Calculated properties

Calculations on Rb5RhSeO2 in P4/mmm with r²SCAN yield a C44 of 8.12 GPa, a maximum site-projected spin moment of 1.399 μB, a Poisson's ratio ν_H in the Hill approximation of 0.298, a longitudinal acoustic velocity (polycrystalline average) of 3.198 km s⁻¹, a polycrystalline shear wave velocity of 1.715 km s⁻¹ and a θ_D from the mean sound velocity of 178.9 K.

Calculations on intermetallic YScMg₆ in P4/mmm with PET-MAD-S 1.6 (machine-learned potential) yield a C44 of 39.67 GPa, a Poisson's ratio ν_H in the Hill approximation of 0.310, a longitudinal acoustic velocity (polycrystalline average) of 5.215 km s⁻¹, a polycrystalline shear wave velocity of 2.735 km s⁻¹ and a θ_D from the mean sound velocity of 314.1 K.

With PET-OMat-S (machine-learned potential), we obtain for intermetallic Mg₃IrAu₂ in P4/mmm a C44 of 58.15 GPa, a Poisson's ratio ν_H in the Hill approximation of 0.302, a longitudinal acoustic velocity (polycrystalline average) of 3.753 km s⁻¹, a polycrystalline shear wave velocity of 1.998 km s⁻¹ and a θ_D from the mean sound velocity of 258.6 K.

Calculations on Ru2CuAl3 in P4/mmm with SevenNet-l3i5 (machine-learned potential) yield a C44 of 48.01 GPa, a Poisson's ratio ν_H in the Hill approximation of 0.343, a longitudinal acoustic velocity (polycrystalline average) of 5.544 km s⁻¹, a polycrystalline shear wave velocity of 2.711 km s⁻¹ and a θ_D from the mean sound velocity of 380.6 K.

With PET-OMat-S (machine-learned potential), we obtain for TiWAl10 in P312 a C44 of 92.33 GPa, a Poisson's ratio ν_H in the Hill approximation of 0.210, a longitudinal acoustic velocity (polycrystalline average) of 6.874 km s⁻¹, a polycrystalline shear wave velocity of 4.166 km s⁻¹ and a θ_D from the mean sound velocity of 546.4 K.

With MACE-MPA-0 (machine-learned potential), we obtain for intermetallic MnPd₂Pt₉ in P4/mmm (on the lattice of MnCo2Pt9) a C44 of 110.5 GPa, a Poisson's ratio ν_H in the Hill approximation of 0.364, a longitudinal acoustic velocity (polycrystalline average) of 4.552 km s⁻¹, a polycrystalline shear wave velocity of 2.106 km s⁻¹ and a θ_D from the mean sound velocity of 287.2 K.

With MACE-MPA-0 (machine-learned potential), we obtain for scandium tin oxide (ScSnO) in P4/nmm a C44 of 12.43 GPa, a Poisson's ratio ν_H in the Hill approximation of 0.290, a longitudinal acoustic velocity (polycrystalline average) of 4.251 km s⁻¹, a polycrystalline shear wave velocity of 2.313 km s⁻¹ and a θ_D from the mean sound velocity of 291.5 K.

With GGA-PBEsol, we obtain for intermetallic Mg₂NiCu in Fm3̄m a C44 of 71.77 GPa and a Poisson's ratio ν_H in the Hill approximation of 0.309.

With CHGNet 0.3.0 (machine-learned potential), we obtain for lutetium nickel tantalum oxide (LuNi₂TaO₆) in R3 a C44 of 54.58 GPa, a Poisson's ratio ν_H in the Hill approximation of 0.337, a longitudinal acoustic velocity (polycrystalline average) of 4.975 km s⁻¹, a polycrystalline shear wave velocity of 2.467 km s⁻¹ and a θ_D from the mean sound velocity of 365.0 K.

Calculations on GdRhP in I41md with PET-OMat-S (machine-learned potential) yield a C44 of 42.14 GPa, a Poisson's ratio ν_H in the Hill approximation of 0.356, a longitudinal acoustic velocity (polycrystalline average) of 4.487 km s⁻¹, a polycrystalline shear wave velocity of 2.122 km s⁻¹ and a θ_D from the mean sound velocity of 265.6 K.

Calculations on Y2AsTe in R-3m with PET-OMat-S (machine-learned potential) yield a C44 of 53.14 GPa, a Poisson's ratio ν_H in the Hill approximation of 0.257, a longitudinal acoustic velocity (polycrystalline average) of 4.499 km s⁻¹, a polycrystalline shear wave velocity of 2.572 km s⁻¹ and a θ_D from the mean sound velocity of 283.6 K.

With SevenNet-l3i5 (machine-learned potential), we obtain for Al₆AsN₅ in R3 a C44 of 70.69 GPa, a Poisson's ratio ν_H in the Hill approximation of 0.290, an estimated Vickers hardness (empirical correlation) of 11.71 GPa, a longitudinal acoustic velocity (polycrystalline average) of 8.691 km s⁻¹, a polycrystalline shear wave velocity of 4.726 km s⁻¹ and a θ_D from the mean sound velocity of 681.3 K.

Calculations on MoAu3 in R-3m with EAM (force field) yield a C44 of 23.56 GPa, a Poisson's ratio ν_H in the Hill approximation of 0.409, a longitudinal acoustic velocity (polycrystalline average) of 3.371 km s⁻¹, a polycrystalline shear wave velocity of 1.321 km s⁻¹ and a θ_D from the mean sound velocity of 173.2 K.

Calculations on K5CoSeO2 in P4/mmm with r²SCAN yield a C44 of 9.99 GPa, a maximum site-projected spin moment of 1.849 μB, a Poisson's ratio ν_H in the Hill approximation of 0.288, a longitudinal acoustic velocity (polycrystalline average) of 4.242 km s⁻¹, a polycrystalline shear wave velocity of 2.315 km s⁻¹ and a θ_D from the mean sound velocity of 255.5 K.

Calculations on intermetallic Ni₇Ag₂ in P6̄2m (on the lattice of Ni7Cu2) with EAM (force field) yield a C44 of 9.84 GPa, a Poisson's ratio ν_H in the Hill approximation of 0.425, a longitudinal acoustic velocity (polycrystalline average) of 4.965 km s⁻¹, a polycrystalline shear wave velocity of 1.794 km s⁻¹ and a θ_D from the mean sound velocity of 269.9 K.

With GGA-PBEsol, we obtain for intermetallic TaW₂Ru in Fm3̄m a C44 of 123.8 GPa, a Poisson's ratio ν_H in the Hill approximation of 0.322, a longitudinal acoustic velocity (polycrystalline average) of 5.088 km s⁻¹, a polycrystalline shear wave velocity of 2.607 km s⁻¹ and a θ_D from the mean sound velocity of 348.2 K.

Calculations on intermetallic CoPt₂Pd in P4/mmm with EAM (force field) yield a C44 of 86.85 GPa, a Poisson's ratio ν_H in the Hill approximation of 0.382, a longitudinal acoustic velocity (polycrystalline average) of 4.497 km s⁻¹, a polycrystalline shear wave velocity of 1.965 km s⁻¹ and a θ_D from the mean sound velocity of 275.3 K.

Calculations on copper silver chromium oxide (CuAgCrO₄) in I4̄ with PET-MAD-S 1.6 (machine-learned potential) yield a C44 of 13.61 GPa, a Poisson's ratio ν_H in the Hill approximation of 0.432, a longitudinal acoustic velocity (polycrystalline average) of 4.095 km s⁻¹, a polycrystalline shear wave velocity of 1.415 km s⁻¹ and a θ_D from the mean sound velocity of 194.8 K.

Calculations on strontium lead telluride (SrPb₂Te₃) in P3̄m1 with PET-OMAD-S (machine-learned potential) yield a C44 of 36.07 GPa, a Poisson's ratio ν_H in the Hill approximation of 0.268, a longitudinal acoustic velocity (polycrystalline average) of 3.045 km s⁻¹, a polycrystalline shear wave velocity of 1.715 km s⁻¹ and a θ_D from the mean sound velocity of 174.4 K.

Calculations on W in Im-3m with vdW-DF2 yield a C44 of 126.1 GPa, a Poisson's ratio ν_H in the Hill approximation of 0.292, a longitudinal acoustic velocity (polycrystalline average) of 4.969 km s⁻¹, a polycrystalline shear wave velocity of 2.695 km s⁻¹ and a θ_D from the mean sound velocity of 347.5 K. Experimentally, it has a C44 of 160.7 GPa (single crystal, 298 K), a Poisson's ratio of 0.28 (wire), a longitudinal speed of sound of 5410 m/s (polycrystal, drawn), a transverse speed of sound of 2.9 km/s and a Debye temperature of 310 K (3-layer polytype, calorimetric, Debye curve fitted where Cm = half of 3R).

With SevenNet-0 (machine-learned potential), we obtain for InTlCl6 in R-3 a C44 of 15.91 GPa, a Poisson's ratio ν_H in the Hill approximation of 0.155, a longitudinal acoustic velocity (polycrystalline average) of 2.730 km s⁻¹, a polycrystalline shear wave velocity of 1.745 km s⁻¹ and a θ_D from the mean sound velocity of 186.5 K.

Calculations on nickel gallium phosphide (Ni₅GaP) in P4/mmm (on the lattice of Pd5GaP) with MACE-MPA-0 (machine-learned potential) yield a C44 of 21.33 GPa, a Poisson's ratio ν_H in the Hill approximation of 0.096, a longitudinal acoustic velocity (polycrystalline average) of 2.779 km s⁻¹, a polycrystalline shear wave velocity of 1.857 km s⁻¹ and a θ_D from the mean sound velocity of 244.2 K.

Calculations on AlAs₂Ga₂N in P3m1 with SevenNet-0 (machine-learned potential) yield a C44 of 25.79 GPa, a Poisson's ratio ν_H in the Hill approximation of 0.371, an estimated Vickers hardness (empirical correlation) of 2.862 GPa, a longitudinal acoustic velocity (polycrystalline average) of 4.462 km s⁻¹, a polycrystalline shear wave velocity of 2.018 km s⁻¹ and a θ_D from the mean sound velocity of 251.1 K.

Calculations on intermetallic CoNi₁₂Ag₃ in P4/mmm with PET-OMat-S (machine-learned potential) yield a C44 of 100.3 GPa, a Poisson's ratio ν_H in the Hill approximation of 0.318, a longitudinal acoustic velocity (polycrystalline average) of 5.364 km s⁻¹, a polycrystalline shear wave velocity of 2.770 km s⁻¹ and a θ_D from the mean sound velocity of 403.2 K.